Q: What does r²SCAN give for an O atom (bonded to 2 Ga and 1 Zn; 3.07 Å from the defect) at interstitial H (charge -1; as H on metal; nearest metals Zn at 1.7 Å, In at 2.1 Å, Zn at 2.3 Å, Ga at 2.6 Å and In at 3.2 Å) in amorphous indium gallium zinc oxide with an atomic ratio of In:Ga:Zn = 1:1:2 (remark: not checked against measurements; a learned potential made the glass; usually not the lowest form at this charge; without the cell's charged background, about 0.2 eV higher per unit of positive charge; with the core hole its sign may differ)?
A: The ΔE_B(O 1s, initial state) with respect to the pristine-film O average is 0.06 eV and the initial-state O 1s core-level binding energy shift relative to the same atom in the defect-free structure is -0.12 eV.

Task: estimate the r²SCAN result for an O atom (neighbours Zn at 1.85 Å (which has 3 O), Zn at 1.97 Å (5 O), In at 2.09 Å (5 O); 2.97 Å from the defect) at an O vacancy (charge +2; the missing O was bonded to 2 In, 1 Ga and 1 Zn; nearest metals Zn at 2.5 Å, In at 2.5 Å, Ga at 2.7 Å, In at 2.8 Å and Zn at 3.1 Å) in amorphous-phase InGaZnO₄ (remark: not checked against measurements; a learned potential made the glass; without the cell's charged background, about 0.2 eV higher per unit of positive charge; with the core hole its sign may differ).
Answer: ΔE_B(O 1s, initial state) with respect to the pristine-film O average -0.14 eV and initial-state O 1s core-level binding energy shift relative to the same atom in the defect-free structure 0.54 eV

Q: What does r²SCAN give for an O atom (bonded to 3 In; to 3 In and 1 Zn without the defect; 2.95 Å from the defect) at interstitial H (charge +1; as a hydroxyl; nearest metals In at 2.5 Å, Zn at 2.5 Å, Zn at 2.5 Å, Zn at 2.7 Å and In at 2.8 Å) in amorphous indium gallium zinc oxide with an atomic ratio of In:Ga:Zn = 1:1:4 (remark: not checked against measurements; a learned potential made the glass; includes a lasting rearrangement of the glass; without the cell's charged background, about 0.2 eV higher per unit of positive charge; with the core hole its sign may differ)?
A: The ΔE_B(O 1s, initial state) with respect to the pristine-film O average is -0.69 eV and the initial-state O 1s core-level binding energy shift relative to the same atom in the defect-free structure is -0.44 eV.

Q: What does r²SCAN give for an O atom (bonded to 3 In and 1 Zn; 3.24 Å from the defect) at interstitial H (charge -1; as H on metal; nearest metals In at 1.8 Å, In at 2.1 Å, Ga at 2.9 Å, In at 3.6 Å and In at 3.7 Å) in amorphous In-Ga-Zn oxide (In:Ga:Zn = 10:1:1) (remark: not checked against measurements; a learned potential made the glass; usually not the lowest form at this charge; without the cell's charged background, about 0.2 eV higher per unit of positive charge; with the core hole its sign may differ)?
A: The ΔE_B(O 1s, initial state) with respect to the pristine-film O average is -0.26 eV and the initial-state O 1s core-level binding energy shift relative to the same atom in the defect-free structure is 0.26 eV.

Task: estimate the r²SCAN result for an O atom (bonded to 1 Ga and 3 Zn; 3.18 Å from the defect) at interstitial H (charge -1; as a hydroxyl; nearest metals Zn at 2.3 Å, Zn at 2.4 Å, Ga at 2.5 Å, Zn at 2.5 Å and Zn at 2.6 Å) in amorphous Ga-Zn oxide (Ga:Zn = 1:5) (remark: not checked against measurements; a learned potential made the glass; it may ionize in a larger cell; metals trap two of the electrons, and in HSE06 such forms are almost never as stable as charge +1; includes a lasting rearrangement of the glass; without the cell's charged background, about 0.2 eV higher per unit of positive charge; with the core hole its sign may differ).
Answer: ΔE_B(O 1s, initial state) with respect to the pristine-film O average 0.59 eV and initial-state O 1s core-level binding energy shift relative to the same atom in the defect-free structure -0.06 eV

Q: What does r²SCAN give for an O atom (bonded to 3 Zn; 3.87 Å from the defect) at an O vacancy holding two H (charge 0; as two H on metals; the missing O was bonded to 2 Ga and 1 Zn; nearest metals Ga at 1.8 Å, Zn at 1.9 Å, Ga at 2.2 Å, Zn at 3.2 Å and Ga at 3.2 Å) in amorphous Ga-Zn-O with Ga:Zn = 1:1 (remark: not checked against measurements; a learned potential made the glass; with the core hole its sign may differ)?
A: The ΔE_B(O 1s, initial state) with respect to the pristine-film O average is -0.65 eV and the initial-state O 1s core-level binding energy shift relative to the same atom in the defect-free structure is -0.04 eV.

Task: estimate the r²SCAN result for an O atom (bonded to 2 In and 1 Ga; 3.59 Å from the defect) at an O vacancy (charge 0; the missing O was bonded to 4 In; nearest metals In at 1.9 Å, In at 2.2 Å, In at 2.6 Å, In at 2.7 Å and Zn at 3.2 Å) in amorphous indium gallium zinc oxide with an atomic ratio of In:Ga:Zn = 2:1:1 (remark: not checked against measurements; a learned potential made the glass; with the core hole its sign may differ).
Answer: ΔE_B(O 1s, initial state) with respect to the pristine-film O average -0.04 eV and initial-state O 1s core-level binding energy shift relative to the same atom in the defect-free structure 0.15 eV

Task: estimate the r²SCAN result for an O atom (bonded to 1 In, 1 Ga and 1 Zn; 2.88 Å from the defect) at an O vacancy (charge +2; the missing O was bonded to 1 Ga and 3 Zn; nearest metals Zn at 2.2 Å, Ga at 2.5 Å, Zn at 2.6 Å, Zn at 2.7 Å and Zn at 3.4 Å) in amorphous indium gallium zinc oxide with an atomic ratio of In:Ga:Zn = 1:3:6 (remark: not checked against measurements; a learned potential made the glass; without the cell's charged background, about 0.2 eV higher per unit of positive charge; with the core hole its sign may differ).
Answer: ΔE_B(O 1s, initial state) with respect to the pristine-film O average 0.32 eV and initial-state O 1s core-level binding energy shift relative to the same atom in the defect-free structure 0.10 eV

Q: What does r²SCAN give for an O atom (bonded to 1 In, 2 Ga and 1 Zn; to 1 In, 1 Ga and 1 Zn without the defect; 3.65 Å from the defect) at an O vacancy (charge +2; the missing O was bonded to 3 Ga; nearest metals Ga at 1.7 Å, Ga at 1.9 Å, Zn at 3.1 Å, Zn at 3.3 Å and Ga at 3.4 Å) in amorphous indium gallium zinc oxide with an atomic ratio of In:Ga:Zn = 1:3:2 (remark: not checked against measurements; a learned potential made the glass; includes a lasting rearrangement of the glass; without the cell's charged background, about 0.2 eV higher per unit of positive charge; with the core hole its sign may differ)?
A: The ΔE_B(O 1s, initial state) with respect to the pristine-film O average is 0.20 eV and the initial-state O 1s core-level binding energy shift relative to the same atom in the defect-free structure is 0.07 eV.

Task: estimate the r²SCAN result for an O atom (bonded to 4 In; 3.47 Å from the defect) at an O vacancy (charge +2; the missing O was bonded to 2 In and 1 Ga; nearest metals In at 2.4 Å, In at 2.5 Å, Ga at 3.0 Å, In at 3.2 Å and Ga at 3.4 Å) in amorphous In-Ga-O with In:Ga = 3:1 (remark: not checked against measurements; a learned potential made the glass; without the cell's charged background, about 0.2 eV higher per unit of positive charge; with the core hole its sign may differ).
Answer: ΔE_B(O 1s, initial state) with respect to the pristine-film O average -0.21 eV and initial-state O 1s core-level binding energy shift relative to the same atom in the defect-free structure 0.07 eV

Q: What does r²SCAN give for an O atom (bonded to 3 Ga; 3.48 Å from the defect) at interstitial H (charge -1; as a hydroxyl; nearest metals In at 2.6 Å, In at 2.7 Å, Ga at 2.9 Å, Ga at 3.0 Å and Ga at 3.2 Å) in amorphous In-Ga-O with In:Ga = 1:2 (remark: not checked against measurements; a learned potential made the glass; metals trap two of the electrons, and in HSE06 such forms are almost never as stable as charge +1; includes a lasting rearrangement of the glass; without the cell's charged background, about 0.2 eV higher per unit of positive charge; with the core hole its sign may differ)?
A: The ΔE_B(O 1s, initial state) with respect to the pristine-film O average is -0.28 eV and the initial-state O 1s core-level binding energy shift relative to the same atom in the defect-free structure is 0.13 eV.

Q: What does r²SCAN give for an O atom (bonded to 3 Ga; 3.28 Å from the defect) at interstitial H (charge +1; as a hydroxyl; nearest metals Ga at 2.5 Å, Ga at 2.7 Å, Ga at 2.8 Å, Ga at 2.8 Å and Ga at 2.8 Å) in amorphous-phase Ga₂O₃ (remark: not checked against measurements; a learned potential made the glass; without the cell's charged background, about 0.2 eV higher per unit of positive charge; with the core hole its sign may differ)?
A: The ΔE_B(O 1s, initial state) with respect to the pristine-film O average is 0.53 eV and the initial-state O 1s core-level binding energy shift relative to the same atom in the defect-free structure is 0.16 eV.

Task: estimate the r²SCAN result for an O atom (bonded to 2 In and 1 Ga; 3.28 Å from the defect) at an O vacancy (charge 0; the missing O was bonded to 2 In, 1 Ga and 1 Zn; nearest metals Zn at 1.5 Å, In at 1.9 Å, Ga at 2.5 Å, In at 2.6 Å and Zn at 3.1 Å) in amorphous indium gallium zinc oxide with an atomic ratio of In:Ga:Zn = 2:1:2 (remark: not checked against measurements; a learned potential made the glass; with the core hole its sign may differ).
Answer: ΔE_B(O 1s, initial state) with respect to the pristine-film O average -0.38 eV and initial-state O 1s core-level binding energy shift relative to the same atom in the defect-free structure 0.08 eV

Task: estimate the r²SCAN result for an O atom (bonded to 2 Ga and 1 Zn; to 3 Ga and 1 Zn without the defect; 2.82 Å from the defect) at interstitial H (charge -1; as a hydroxyl; nearest metals Zn at 2.4 Å, Ga at 2.4 Å, Ga at 2.9 Å, Ga at 3.1 Å and Ga at 3.6 Å) in amorphous Ga-Zn-O with Ga:Zn = 5:1 (remark: not checked against measurements; a learned potential made the glass; metals trap two of the electrons, and in HSE06 such forms are almost never as stable as charge +1; includes a lasting rearrangement of the glass; without the cell's charged background, about 0.2 eV higher per unit of positive charge; with the core hole its sign may differ).
Answer: ΔE_B(O 1s, initial state) with respect to the pristine-film O average -0.93 eV and initial-state O 1s core-level binding energy shift relative to the same atom in the defect-free structure -1.21 eV

Task: estimate the r²SCAN result for an O atom (neighbours Ga at 1.88 Å (which has 5 O), Ga at 2.05 Å (5 O), In at 2.10 Å (5 O), In at 2.37 Å (6 O)) in amorphous In-Ga-O with In:Ga = 1:1 (sample 3, generated by quenching, no defect introduced) (remark: not checked against measurements; a learned potential made the glass).
Answer: ΔE_B(O 1s, initial state) with respect to the pristine-film O average 0.09 eV

Q: What does r²SCAN give for an O atom (bonded to 1 In and 2 Ga; 1.77 Å from the defect) at interstitial H (charge -1; as a hydroxyl; nearest metals Ga at 2.4 Å, In at 2.6 Å, Ga at 2.6 Å, In at 3.0 Å and Zn at 3.1 Å) in amorphous In-Ga-Zn oxide (In:Ga:Zn = 2:3:1) (remark: not checked against measurements; a learned potential made the glass; metals trap two of the electrons, and in HSE06 such forms are almost never as stable as charge +1; without the cell's charged background, about 0.2 eV higher per unit of positive charge; with the core hole its sign may differ)?
A: The ΔE_B(O 1s, initial state) with respect to the pristine-film O average is -0.36 eV and the initial-state O 1s core-level binding energy shift relative to the same atom in the defect-free structure is -0.45 eV.